{"compound": "Mo adatom on monolayer WS2, biaxial tensile strain ε = 1.5%, single-adatom limit", "method": "transition-state theory on r2SCAN+rVV10", "remark": "this method missed its lab check on barriers; the adatom is metastable, as it's lower once it enters or rearranges the surface; functionals disagree on its spin", "per-path rate constant for hopping in the lowest-barrier direction at 25 °C [s⁻¹]": 4.4e+10, "per-path rate constant for hopping in the lowest-barrier direction at 100 °C [s⁻¹]": 9.4e+10}
{"compound": "AlN (0001) slab carrying 0.75 F per top Al", "system": "reaction Al* + F* + CH3OH(g) → Al(OCH3)* + HF(g) at a top Al atom (originally bonded to 3 N and 3 F), 1.33 nm² cell", "method": "rev-vdW-DF2//r2SCAN+rVV10", "remark": "not checked against measurements; the polar slab has an unscreened field", "reaction energy for uptake of the ligand [eV]": -0.16}
{"compound": "SH-containing Si_3≡Si dangling-bond site near the HfO2/Si(001) interface", "system": "0.7 Å into the Si from interface 2, the lower (001) face of Si against HfO2", "method": "HISS", "remark": "one site in one model; the site was built around H, so may be tight; a lower structure may be missing; the passivant also bonds to other atoms; a nearby site is lower; a lower state of another sort isn't counted; its depth differs with its charge; not checked against measurements", "SH binding energy (positive = bound) vs. the free radical, charge state 0 before and after [eV]": 3.70, "binding energy relative to the gas-phase SH radical (positive when bound), Fermi energy at the VBM of Si [eV]": 3.67, "energy to remove the bound SH as a free radical, with EF at mid-gap of Si [eV]": 3.30, "E_bind (gas-phase SH radical reference, >0 = bound), EF = E_CBM of Si [eV]": 2.60}
{"compound": "monoclinic ZrO2", "space_group": "P21/c", "system": "Cl on O's site next to Si on Zr's site, charge 0, spin 1/2, on the O site with 3 Zr at a mean 2.09 Å, about C1 symmetry, nucleus: Zr with 7 O at 2.07 to 2.27 Å, 3.18 Å from the atom with the most spin", "method": "DD-PBE0 on HSE06 geometries", "remark": "hardly checked against measurements for such a metal; this charge is never the stable one; the orbital term is left out, and may be large; the isotropic part lacks core polarization", "b(⁹¹Zr) (axial hf coupling, A∥ = a + 2b) [MHz]": -7.26}
{"compound": "TaN", "space_group": "P-6m2", "system": "dissolved Be, rich limits set by the pure elements or spontaneous vacancies, ignoring other compounds", "method": "PBEsol on r2SCAN geometries", "remark": "the same calculation in r2SCAN missed its lab check; this route is in doubt", "equilibrium activation energy Q for diffusion via Ta vacancies in the Ta-rich limit, measured from its lowest-energy site [eV]": 5.76, "equilibrium activation energy for diffusion by the Ta vacancy mechanism, relative to its most stable site (N-rich limit) [eV]": 2.67}
{"compound": "atomic B on the Mo/Si-terminated tetragonal MoSi2(110) surface", "system": "1.9 B atoms/nm², most stable site", "method": "rev-vdW-DF2", "largest shift in a host atom's position [Å]": 0.23, "energy cost of distorting the host lattice [eV]": 0.46}
{"compound": "cubic diamond (C)", "system": "Ge(C)–Mg(C) complex, net spin 0 μB at charge 0 and 1 μB at charge -1", "method": "DFT-r2SCAN", "remark": "it has rearranged away from the named sites; such values missed their lab check", "relaxation energy in charge state 0, from the equilibrium geometry of charge state -1 [eV]": 1.36, "Huang–Rhys factor in charge state 0, starting from the geometry of charge state -1": 19, "1D effective phonon energy ħΩ, charge 0, 0/-1 CCD [meV]": 73, "relaxation energy in charge state -1, from the equilibrium geometry of charge state 0 [eV]": 0.55, "Huang–Rhys factor in charge state -1, starting from the geometry of charge state 0": 8.3, "1D effective phonon energy ħΩ, charge -1, 0/-1 CCD [meV]": 66}
{"compound": "zircon (O4SiZr)", "system": "La(Zr)–N(O) complex, charge 0, spin 1, about Cs symmetry, nucleus: La with 7 O at 2.30 to 2.47 Å and 1 N at 2.67 Å, part of the defect, 2.67 Å from the atom with the most spin", "method": "PBEsol on HSE06 geometries", "remark": "the ground state is unsure", "net spin within the atom's Voronoi cell [electrons]": 0.028}
{"compound": "Si(100)-(2×1), with one H on each dimer atom", "system": "band of the symmetric C-H stretch of CH2 bonded to two C (mixed with the symmetric C-H stretch of CH2 bonded to C and Si; one mode per cell) at the reacting site after the step Si-H* + Si(nPr)Cl3 → Si-Si(nPr)Cl2* + HCl, 1.2 nm² cell", "method": "DFT-PBEsol", "remark": "not checked against measurements; the product may have lower forms", "infrared intensity per cell for polarization perpendicular to the surface [km/mol]": 4.3}
{"compound": "amorphous In-Zn-O with In:Zn = 1:2", "system": "In atom (bonded to 5 O; 3.91 Å from the defect) at interstitial H (charge -1; as H on metal; nearest metals Zn at 1.6 Å, In at 1.8 Å, Zn at 2.3 Å, Zn at 3.3 Å and In at 3.4 Å)", "method": "DFT-r2SCAN", "remark": "such values missed their lab check, which had only other elements; a learned potential made the glass; usually not the lowest form at this charge", "quadrupole coupling constant C_Q of ¹¹⁵In [MHz]": 211, "electric field gradient asymmetry parameter": 0.47}
{"compound": "α-cristobalite SiO2(101) with 4.9 single silanols per nm²", "system": "etch step (*O)SiF3 + HCl(g) + H2O(g) → *OH + H2O(g) + SiClF3(g) (HCl breaking the last Si-O back bond, with H2O as the proton's relay; once the site has reacted with 2 HF), 1.63 nm² cell", "method": "RPBE//r2SCAN+rVV10", "remark": "r2SCAN+rVV10 missed its lab check on barriers; a higher saddle may lie on the way; the saddle covers only a later part of the step; the saddle covers only part of the step; the saddle may be that of another motion", "reverse barrier height measured from the adsorbed product state [eV]": 1.09}
{"compound": "hydroxylated wurtzite ZnO(10-10), with 3.0 terminal OH, 3.0 bridging OH and 3.0 H2O per nm²", "system": "surface Zn atom (bonded to 3 O, and to Cl of the adsorbate; 1.6 Å below the adsorbate-free surface's top heavy atom) beside reacted MoO2Cl2 (split into ClHMoO3 (with OH from the slab, with no bond to the surface) and Cl (on Zn)), coverage 0.75 per nm²", "method": "r2SCAN on r2SCAN+rVV10 geometries", "remark": "other products may be lower", "Bader effective charge of zinc in the ground state [e]": 1.25, "Bader charge on core-ionised Zn, counting the hole's positive charge [e]": 1.83}
{"compound": "Al(acac) adsorbed on Al-terminated Ni2Al3(10-11)", "system": "acac: acetylacetonate", "method": "rev-vdW-DF2", "net adsorbate charge (Bader partitioning of the electron density) [e]": -1.62, "work function shift on adsorption at 1 adsorbate per 1.21 nm² [eV]": -0.23, "highest harmonic vibrational frequency of the adsorbate [cm^-1]": 3060}
{"compound": "RuTi", "space_group": "Pm-3m, No. 221", "system": "vacancy-assisted Cr migration, on Ru's site, paired with a vacancy of Ru", "method": "PBEsol on r2SCAN geometries", "remark": "not checked against measurements", "vacancy–solute binding energy, positive for attraction [eV]": -0.08}
{"compound": "SiTi", "space_group": "Pnma, No. 62", "system": "vacancy-assisted In migration, on Si's site, paired with a vacancy of Si, axes b < c < a", "method": "PBEsol on r2SCAN geometries", "remark": "the same calculation in r2SCAN missed its lab check", "extrinsic diffusion activation energy (fixed vacancy concentration) [eV]": 2.96}
{"compound": "Cu", "space_group": "Fm-3m, No. 225", "system": "Pd solute atom at the (111) surface, unreconstructed, with the B step (close-packed, with a triangular microfacet), on the vicinal (332) surface with terraces 11.7 Å wide, one Pd per 7.6 Å of step, with Pd in place of a step-edge Cu atom", "method": "DFT-PBEsol", "remark": "converged only to about 0.04 eV", "work function minus that of the bare surface [eV]": 0.06}